DFT results

compound, space group, system, functional, third-order anharmonic force in classically sampled thermal configurations as a percent of the harmonic force, percentage contribution of four-phonon processes to the scattering of heat-carrying phonons, percentage of lattice thermal conductivity from wave-like tunnelling
nickel tungsten oxide, C2/m, temperature: 300 K, r²SCAN+U, 14, 5, 6